Calculated properties

Crystal  Space group  System  Method  Remark  Result
InSnSb  P63mc, #186  Mg-on-In substitution (MgIn), Mg doping level: 25%  PBEsol  -  density of states within about 0.4 eV of the Fermi energy 0.367 states/eV per atom
Na2ZnSnTe4  I-4, #82  Cd-on-Zn substitution (CdZn), on 1 of 4 sublattice sites  DSH  -  calculated largest gap near EF 2.418 eV; calculated highest occupied to lowest unoccupied eigenvalue gap 2.418 eV
Pb6CdTe7  I4/mmm, #139  neutral Cd on the Pb site (CdPb) (site 1 of 3), supercell size: 28 atoms, reference: pure elements  mBEEF  doubtful: it includes the strain energy of another functional's geometry  energy of formation 0.2 eV
CaLu2Po4  P2/m, #10  neutral missing Lu atom (VLu) (site 2 of 2), supercell size: 28 atoms, reference: pure elements  PBEsol  -  energy of formation 4.0 eV
Mo4S4Se3Te  P1, #1  P-on-S substitution (PS) (site 1 of 4), on 1 of 8 sublattice sites  r2SCAN+D3(BJ)-ATM  -  substitution energy 1.5 eV
(0001)-oriented VAu3 surface  P63/mmc, #194  film thickness 9.2 Å  MS1  not the ground state  net magnetization 0.7 μB per atom
wolframite-type magnesium tungstate  -  Na-on-Mg substitution (NaMg), on 1 of 4 sublattice sites  AM05  doubtful: it includes the strain energy of another functional's geometry  substitution energy 4.3 eV
Cs3RhF6  R-3  Ba substituting for Cs (site 1 of 2), 1 in 9  PBEsol  -  substitution energy -1.2 eV
Ba2Bi2S5  C2/m, #12  -  HISS+SOC  -  harmonic average of the effective mass of holes over crystal directions 0.304 m_e
Nb6CS7  P1, #1  middle dopant–dopant configuration  HSE06  -  calculated highest occupied to lowest unoccupied eigenvalue gap 0.052 eV
CdZnSSe  R3m  -  r2SCAN  -  lattice parameter a 4.051 angstrom; c 80.97 angstrom
Mg4GaSn3  P4/mmm, #123  neutral Ga on the Sn site (GaSn) (site 1 of 2), 32 atoms/cell  r2SCAN  -  average outward movement of the atoms coordinating the defect site -0.048 angstrom; greatest distance moved by any host atom 0.073 angstrom
ScPtPdIn  F-43m  -  r2SCAN+SOC  -  density of states within about 0.2 eV of the Fermi energy 0.455 states/eV per atom; Fermi-surface average of vF 6.746 10⁵ m/s
Ir3Sn4  R-3m  (10-11) surface, 10.7 Å film  PBEsol  -  surface energy γ 1.1 J/m^2
GeBrAt  P3m1, #156  -  r2SCAN+rVV10  -  lattice parameter a 4.175 angstrom; c 6.614 angstrom
ZrClBr2  Cmcm  -  vdW-DF2  -  average volume per atom 32 Å³/atom